First-principles data

PBEsol run on TiB (space group Cmcm) finished: formation energy = -0.9 eV/atom [lab value: TiB (orthorhombic, Pnma): formation enthalpy -160.2 kJ/mol (298 K)]
PBEsol run on Cs2Cd2PBi (space group P4mm) finished: formation energy = -0.3 eV/atom
PBEsol run on GaNi2SiGe2 (space group P1) finished: formation energy = -0.3 eV/atom
r2SCAN run on Ga2ZnV (space group I-4m2) finished: formation energy = -0.1 eV/atom
r2SCAN run on SnPt4Sr2GeSi2 (space group P-4m2), SL with (m, n) = (1, 1) finished: formation energy = -0.9 eV/atom
r2SCAN run on chromium nitride (space group Pnma) finished: formation energy = -0.5 eV/atom [lab value: CrN (Fm-3m): formation enthalpy -29.8 kcal/mol (298 K)]
RPA@r2SCAN run on CoScC2 (space group Amm2) (remark: doubtful: it includes the strain energy of another functional's geometry) finished: formation energy = -0.3 eV/atom
r2SCAN run on GaNi2Ba (space group R-3m) finished: formation energy = -0.3 eV/atom
RPA@r2SCAN run on Tl2PbCaSe2Br2 (space group R3m), SL with (m, n) = (1, 1) finished: formation energy = -1.2 eV/atom
TM run on CuRuPdHf (space group P4/mmm), SL with (m, n) = (1, 1) finished: formation energy = -0.5 eV/atom
AM05 run on Zr2CuAsP (space group P3m1), 4 + 4 superlattice (remark: doubtful: it includes the strain energy of another functional's geometry) finished: formation energy = -1.0 eV/atom
PET-OMat-S (machine-learned potential) run on MnNi2Pd2Cu3 (space group P4/mmm), 2 + 2 superlattice (remark: not the ground state) finished: formation energy = -0.1 eV/atom
optB88-vdW run on Pb2CdHgS3Se (space group R3m), 2 + 2 superlattice (remark: doubtful: it includes the strain energy of another functional's geometry) finished: formation energy = -0.6 eV/atom
N12 run on ZrHfCSe (space group P-6m2) finished: formation energy = -1.2 eV/atom
PBEsol run on WMoB (space group P4/nbm), SL with (m, n) = (2, 2) finished: formation energy = -0.3 eV/atom
HSE06 run on Zn2CoMn (space group P4/mmm) (remark: doubtful: it includes the strain energy of another functional's geometry) finished: formation energy = -0.1 eV/atom
RPA@r2SCAN run on β-CuRbC2 finished: formation energy = 0.2 eV/atom
SevenNet-0+D3(BJ) (machine-learned potential) run on Zn2HfSnO6 (space group R3), 2 + 2 superlattice finished: formation energy = -2.2 eV/atom
HSE06 run on RbAgC2 (space group P42/mmc) finished: formation energy = 0.3 eV/atom
RPA@r2SCAN run on barium carbide (space group C2/m) finished: formation energy = -0.2 eV/atom [lab value: BaC2 (I4/mmm): formation enthalpy -18 kcal/mol (298 K)]
r2SCAN run on BaSrNi2S6 (space group P-6m2), 1 + 1 superlattice finished: formation energy = -1.1 eV/atom
r2SCAN run on InNb2TiMg2 (space group Amm2), SL with (m, n) = (1, 1) (remark: doubtful: it includes the strain energy of another functional's geometry) finished: formation energy = 0.2 eV/atom
PBEsol run on Ga2CoMgSr (space group P4/mmm) finished: formation energy = -0.3 eV/atom
LDA run on ordered Hf1.5Ti1.5Al (space group Pmm2), SL with (m, n) = (1, 1) (remark: doubtful: it includes the strain energy of another functional's geometry) finished: formation energy = -0.2 eV/atom
r2SCAN run on Al4Pt3Ni3Co2 (space group Pm), SL with (m, n) = (1, 1) (remark: doubtful: it includes the strain energy of another functional's geometry) finished: formation energy = -0.5 eV/atom
OFR2 run on FeKO3 (space group Pm-3m) (remark: doubtful: it includes the strain energy of another functional's geometry) finished: formation energy = -1.2 eV/atom
RPA@r2SCAN run on MoTaC2 (space group P-6m2), SL with (m, n) = (1, 1) finished: formation energy = -0.2 eV/atom
r2SCAN run on Hg2OTe (space group I-42d) finished: formation energy = -0.2 eV/atom
r2SCAN run on KHSO3 (space group P-1) finished: formation energy = -1.5 eV/atom
PBEsol run on ScCu2Ag2Sn (space group P-4m2), 2 + 2 superlattice finished: formation energy = -0.1 eV/atom
r2SCAN run on ScCuSi (space group P63/mmc) finished: formation energy = -0.7 eV/atom
PBEsol run on LaLuO3 (space group P2/m), 1 + 1 superlattice finished: formation energy = -3.5 eV/atom